{"formula": "Int-2 in the breaking of the silicon–germanium bond of SiH3–GeH3 (cluster model for SiGe) by aqueous HF2⁻ with NH4⁺", "case": "3 further explicit waters, etchant at 1 mol/L, its parts already together, associative path; at this point: with the bond broken and a new group on the center", "xc": "ωB97M-V/SMD//B3LYP-D4", "partial charge on the central Si from IAO population analysis [e]": 1.06, "leaving Ge atom charge (IAO) [e]": -0.39, "WBI(Si–F, new bond)": 0.56}
{"formula": "second intermediate in the aqueous cleavage of the Si-Si bond of SiHF-Si on an edge of a ten-atom cage cut from silicon and capped with H, as on a (100) face (a cluster model of silicon) by HF2⁻ with NH4⁺", "case": "3 further explicit waters, etchant at 1 mol/L, its parts already together, associative path; at this point: with the bond broken and a new group on the center", "xc": "ωB97M-V/SMD//B3LYP-D4", "partial charge on the central Si from IAO population analysis [e]": 1.36, "leaving Si atom charge (IAO) [e]": -0.40}
{"formula": "INT2 for Si–Ge cleavage by HF in the SiGe cluster model Si(OH)2F-GeH3 in aqueous solution", "case": "3 further explicit waters, etchant at 1 mol/L, associative path; at this point: with the bond broken and a new group on the center", "xc": "ωB97M-V/SMD//B3LYP-D4", "partial charge on the central Si from IAO population analysis [e]": 2.06, "leaving Ge atom charge (IAO) [e]": -0.31}
{"formula": "Int-2 in the breaking of the silicon–germanium bond of SiH(GeH3)2–GeH3 (cluster model for SiGe) by aqueous OH⁻ with N(CH3)4⁺", "case": "3 further explicit waters, etchant at 1 mol/L, its parts already together, associative path; at this point: with the bond broken and a new group on the center", "xc": "ωB97M-V/SMD//B3LYP-D4", "partial charge on the central Si from IAO population analysis [e]": 0.75, "leaving Ge atom charge (IAO) [e]": -0.36, "WBI(Si–O, new bond)": 0.75}
{"formula": "third transition state in the aqueous cleavage of the Si-As bond of SiH2(OH)-AsH2 (a cluster model of arsenic-doped silicon) by water (helped by NH3)", "case": "3 further explicit waters, etchant at 1 mol/L, associative path; at this point: H transfer", "xc": "ωB97M-V/SMD//B3LYP-D4", "partial charge on the central Si from IAO population analysis [e]": 1.34, "leaving As atom charge (IAO) [e]": -0.39}
{"formula": "the second intermediate in the aqueous cleavage of the Si-Si bond of Si(OH)3-SiH2SiH3 (a cluster model of silicon) by water", "case": "3 further explicit waters, in pure water, associative path; at this point: with the bond broken and a new group on the center", "xc": "ωB97M-V/SMD//B3LYP-D4", "partial charge on the central Si from IAO population analysis [e]": 1.96, "leaving Si atom charge (IAO) [e]": -0.31}